compound; symmetry; system; functional; remark; result
Cu2In2Se3S; No. 5; magnesium substitutional on indium (Mg_In); r2SCAN with HSE06 band edges; -; "(0/−1) level relative to the valence band maximum 0.04 eV; (0/−1) level's depth below the conduction band minimum 0.84 eV"
Cu3SiO4; No. 121; (114) slab, half a plane of Cu termination above CuSiO; r2SCAN; -; work function 5.2 eV
Er2HfS5; No. 62; magnesium substitutional on erbium (Mg_Er), in the growth environment that most promotes this defect; r2SCAN with HSE06 band edges; further charges may be stable; formation energy with the Fermi level at midgap 0.77 eV
half-Heusler HfCoSb; F-43m; As on Sb's site, in the growth that favours it most; r2SCAN with HSE06 band edges; -; formation energy with the Fermi level at midgap 0.20 eV
Mg2CdSeS2; Cmc21; N on S's site, in the growth that favours it most; r2SCAN+rVV10 with HSE06 band edges; -; "formation energy E_f of the defect with charge +3 for a Fermi level at the top of the valence band 2.74 eV; formation energy E_f of the defect with charge +2 for a Fermi level at the top of the valence band 2.53 eV; formation energy E_f of the defect with charge 0 for a Fermi level at the top of the valence band 2.91 eV; formation energy E_f of the defect with charge -1 for a Fermi level at the top of the valence band 3.79 eV"
Li4SeO5; No. 15; zinc substitutional on lithium (Zn_Li), 8f (0.2, 0.34, 0.15), growth conditions giving the lowest defect formation energy; r2SCAN with HSE06 band edges; further charges may be stable; formation energy with the Fermi level at midgap 1.27 eV
Li8PbO6; R-3; interstitial H, in the growth that favours it most; r2SCAN with HSE06 band edges; further charges may be stable; "formation energy E_f of the defect with charge +1 for a Fermi level at the top of the valence band -1.41 eV; formation energy E_f of the defect with charge -1 for a Fermi level at the top of the valence band 5.53 eV"
Sn5O2(PO4)2; No. 2; -; r2SCAN; -; volume 18 Å^3/atom